Computed values

formula; space group; functional; energy separation between the two highest valence bands [eV]
ordered KIn0.5Ga0.5O2; I-4, no. 82; r2SCAN; 0.25
TbAgTe2; P-421m; r²SCAN+rVV10; 0.13
pyrite-type MgSe2; -; r2SCAN; 0.00
C14H16N14Zn; C2/m, no. 12; r²SCAN+rVV10; 0.02
Rb4HgBi2; R-3m; r²SCAN+rVV10; 0.00
K3PmCl6; P2_1/c, no. 14; r²SCAN+rVV10; 0.00
ordered Mg0.25Hg0.75Se; I-42m, no. 121; r²SCAN+rVV10; 0.00
ordered Na0.5Li0.5NbO2; P-3m1, no. 164; r2SCAN; 0.20
MgZr(BO3)2; R-3, no. 148; r2SCAN; 0.17
hexagonal Dy(OH)3; -; r2SCAN; 0.67
C26H27NO4; P1, no. 1; r²SCAN+rVV10; 0.08
PbCuO2Cl; Cmcm; r2SCAN; 0.47
monazite-type BiAsO4; -; r2SCAN; 0.11
FrLa(CO3)2; C2/c, no. 15; r2SCAN; 0.09
K2CdCr2O8·2H2O; P-1; r2SCAN; 0.18
ordered PbI0.75Br1.25; P3m1, no. 156; r²SCAN+rVV10; 0.06
TlGeIO6; P312; r2SCAN; 1.06
Sc2Te3; C2/m, no. 12; r²SCAN+rVV10; 0.00
BaAcAsTe; R3m; r²SCAN+rVV10; 0.00
ordered AgCd0.5Zn1.5GaS4; P1, no. 1; r2SCAN; 0.01
KLa(NH2)4; C2/c; r2SCAN; 0.06
CsNF6; R-3m; r2SCAN; 0.00
Ba4AlNbO8; P21/c; r2SCAN; 0.00
C14H8N2O2; P2_1/c, no. 14; r²SCAN+rVV10; 0.00